compound & system & functional & remark & result \\
\hline
AlN(10-10), with one NH2 on each top Al and one H on each top N & Ti atom (bonded to 4 Cl, and to 2 N of the surface) of intact adsorbed TiCl4, coverage 1.08 per nm² & PBEsol ΔSCF on r2SCAN+rVV10 geometries & its lab check passed, but had no case like this; its calibration, in a metal, may not carry over; less sure, as electrons probably drifted into a level that the hole pulls down; less sure for a transition metal in a compound & core-level Ti 2p3/2 binding energy (from the vacuum level of the adsorbate-free surface, calibrated to one measured line) 461.37 eV \\
Ti$_3$AlC(001)/amorphous HfO$_2$/Ti$_3$AlC(001) & Ti atom (bonded to 2 C at 2.08 to 2.09 Å, 1 O at 2.08 Å and 2 Al at 2.86 to 2.91 Å; bonded to the added O; 2.1 Å into the electrode from the electrode's other outer plane) at interstitial O (4.0 Å into the electrode from the electrode's outer plane) in a stack & PBEsol ΔSCF on r2SCAN geometries & atoms' shifts narrowly missed their lab check; one small model of the interface; the stack's own moments are left out & core-level Ti 2p3/2 binding energy (from the Fermi level, calibrated to one measured line) 454.89 eV; core-level Ti 2p binding-energy shift (relative to the mean line inside the electrode without the defect) 0.27 eV; initial-state part of the Ti 2p shift (relative to the mean line inside the electrode without the defect) 0.24 eV; final-state (screening) part of the Ti 2p shift (relative to the mean line inside the electrode without the defect) 0.03 eV \\
TiN(001)/a-Al$_2$O$_3$/TiN(001) stack with 5.2 extra O atoms per nm² & Ti atom (bonded to 5 N at 2.05 to 2.16 Å; 2.2 Å from the defect's centre; 4.3 Å into the electrode from the electrode's other outer plane) at an N vacancy (4.3 Å into the electrode from the electrode's outer plane) in a stack & PBEsol ΔSCF on r2SCAN geometries & atoms' shifts narrowly missed their lab check; one small model of the interface; the stack has a lower, rebuilt form & core-level Ti 2p3/2 binding energy (from the Fermi level, calibrated to one measured line) 455.20 eV; core-level Ti 2p binding-energy shift (relative to the mean line inside the electrode without the defect) -0.29 eV; initial-state part of the Ti 2p shift (relative to the mean line inside the electrode without the defect) -0.33 eV; final-state (screening) part of the Ti 2p shift (relative to the mean line inside the electrode without the defect) 0.04 eV \\
bare TiN(100) surface & surface Ti atom (bonded to 5 N, and to N of the adsorbate; level with the adsorbate-free surface's top heavy atom; one of 2 alike) beside the adsorbed product of the step Zr(NMe2)4 → Zr(NMe2)3* + NMe2*, coverage 0.86 per nm² & PBEsol ΔSCF on r2SCAN+rVV10 geometries & its lab check passed, but had no case like this; the program warned about the relaxation's electronic state; its calibration, in a metal, may not carry over; the product may have lower forms & core-level Ti 2p3/2 binding energy (from the Fermi level, calibrated to one measured line) 454.72 eV \\
fluorinated ZnO(10$\bar{1}$0) surface of wurtzite, 11.9 F per nm² & Ti atom (in Cl3Ti; bonded to 3 Cl, and to O and F of the surface) of reacted TiCl4 (split into Cl3Ti (on F, O and Zn) and Cl (on Zn)), coverage 0.75 per nm² & r2SCAN ΔSCF on r2SCAN+rVV10 geometries & its lab check passed, but had no case like this; the surface is metastable, as it has a lower form; its calibration, in a metal, may not carry over; other products may be lower; less sure, as electrons probably drifted into a level that the hole pulls down; less sure for a transition metal in a compound & core-level Ti 2p3/2 binding energy (from the vacuum level of the adsorbate-free surface, calibrated to one measured line) 464.89 eV \\
clean rutile TiO$_2$(110) surface & surface Ti atom (bonded to 5 O, and to S of the adsorbate; 1.0 Å below the adsorbate-free surface's top heavy atom) beside the adsorbed product of the step H2S → SH* + H* (H2S dissociates at a bond to H), coverage 0.87 per nm² & r2SCAN ΔSCF on r2SCAN+rVV10 geometries & its lab check passed, but had no case like this; its calibration, in a metal, may not carry over; the product may have lower forms; less sure for a transition metal in a compound & core-level Ti 2p3/2 binding energy (from the vacuum level of the adsorbate-free surface, calibrated to one measured line) 463.64 eV \\
clean (001) face of TiSi$_2$ in the C54 structure & surface Ti atom (bonded to 8 Si, and to Cl of the adsorbate; 0.1 Å above the adsorbate-free surface's top heavy atom; one of 2 alike) beside reacted SiCl2 (split into Si (on Si and Ti) and 2 × Cl (on Ti)), coverage 0.64 per nm² & r2SCAN ΔSCF on r2SCAN+rVV10 geometries & its lab check passed, but had no case like this; the thin slab distorts; the surface is metastable, as it has a lower form; its calibration, in a metal, may not carry over; other products may be lower & core-level Ti 2p3/2 binding energy (from the Fermi level, calibrated to one measured line) 454.23 eV \\
β-Si3N4(0001) with 6.0 NH2 and 6.0 NH per nm² & Ti atom (bonded to 4 O, and to N of the surface) of intact adsorbed Ti(OMe)4, coverage 0.67 per nm² & PBEsol ΔSCF on r2SCAN+rVV10 geometries & its lab check passed, but had no case like this; its calibration, in a metal, may not carry over; less sure, as electrons probably drifted into a level that the hole pulls down; less sure for a transition metal in a compound & core-level Ti 2p3/2 binding energy (from the vacuum level of the adsorbate-free surface, calibrated to one measured line) 460.96 eV \\